Computed values

1. LiMoN<sub>2</sub> (R3m): r2SCAN meta-GGA density of states within about 0.2 eV of the Fermi level 0.610 states/eV per atom, mean Fermi velocity 3.031 10⁵ m/s
2. B<sub>2</sub>NP (P3m1), at 2 GPa: PBE+D3(BJ) lattice constant a 2.677 Å, lattice constant c 18.32 Å, density 2.918 g/cm³, mean distance to the nearest neighbour 1.681 Å, shortest distance from B to its first shell of neighbours 1.531 Å, longest distance from B to its first shell of neighbours 1.897 Å
3. Gd<sub>2</sub>O<sub>3</sub> (P-4m2): WC magnetic moment 2.8 μB per atom
4. YScGa<sub>2</sub>N<sub>4</sub> (R-3m): DFT (PBEsol) electron effective mass 0.30 electron masses